First-principles data

LuAlO₃ [No. 161]; an independent-particle absorption spectrum (r2SCAN, shifted to HSE06's gap); photon energy at which the absorption coefficient reaches 1 μm⁻¹: 7.11 eV; high-frequency dielectric constant ε_∞ in the independent-particle approximation: 3.73; Δn(ω→0) in the IPA: 0.038; zero-frequency IPA refractive index n(0): 1.93; double refraction at 589 nm (if that is longer than the direct-gap wavelength): 0.038; n at 589 nm (for ħω < direct E_g): 1.95 [experimental value: LuAlO3 (Pnma): refractive index = 1.94 (single crystal, at 365 nm, Ce-activated)]
TeSe₅ [No. 3]; r2SCAN with independent particles and optB86b-vdW's gap, where absorption reaches 1 per μm (remark: by direct transitions alone, 0.19 eV above the indirect gap); photon energy at which the absorption coefficient reaches 1 μm⁻¹: 0.48 eV
RbGeBr₃ [No. 160]; r2SCAN+rVV10 with independent particles and r2SCAN+rVV10's gap, where absorption reaches 1 per μm; photon energy at which the absorption coefficient reaches 1 μm⁻¹: 1.07 eV
Ca₂HfTiN₄ [No. 25]; r2SCAN+rVV10 with independent particles and HSE06's gap, where absorption reaches 1 per μm; photon energy at which the absorption coefficient reaches 1 μm⁻¹: 2.18 eV
Ba₃HfS₅ [No. 123]; r2SCAN+rVV10 with independent particles and HSE06's gap, where absorption reaches 1 per μm (remark: by direct transitions alone, 0.37 eV above the indirect gap); photon energy at which the absorption coefficient reaches 1 μm⁻¹: 1.93 eV
NaTaN₂ [No. 166]; r2SCAN+rVV10 with independent particles and HSE06's gap, where absorption reaches 1 per μm (remark: by direct transitions alone, 0.69 eV above the indirect gap); photon energy at which the absorption coefficient reaches 1 μm⁻¹: 2.93 eV
Rb₂CuTaS₄ [No. 70]; r2SCAN+rVV10 with independent particles and HSE06's gap, where absorption reaches 1 per μm (remark: by direct transitions alone, 0.35 eV above the indirect gap); photon energy at which the absorption coefficient reaches 1 μm⁻¹: 3.29 eV
Na2NiTe2 [Cmc21], gap: own, wavelength: 2000, thickness: 500; r2SCAN with independent particles and r2SCAN's gap, where absorption reaches 1 per μm (remark: by direct transitions alone, 0.43 eV above the indirect gap); photon energy at which the absorption coefficient reaches 1 μm⁻¹: 1.00 eV
SrGaAsO [No. 186]; r2SCAN with independent particles and r2SCAN's gap, where absorption reaches 1 per μm; photon energy at which the absorption coefficient reaches 1 μm⁻¹: 1.79 eV
thortveitite-type Ca₂As₂O₇; r2SCAN with independent particles and G0W0's gap, where absorption reaches 1 per μm; photon energy at which the absorption coefficient reaches 1 μm⁻¹: 7.04 eV
CuGa₅Ti₂O₁₂ [No. 55]; r2SCAN with independent particles and HSE06's gap, where absorption reaches 1 per μm (remark: by direct transitions alone, 0.78 eV above the indirect gap); photon energy at which the absorption coefficient reaches 1 μm⁻¹: 2.92 eV
KNaTeO₃ [No. 147]; an independent-particle absorption spectrum (r2SCAN, shifted to HSE06's gap) (remark: by direct transitions alone, 0.13 eV above the indirect gap); photon energy at which the absorption coefficient reaches 1 μm⁻¹: 4.75 eV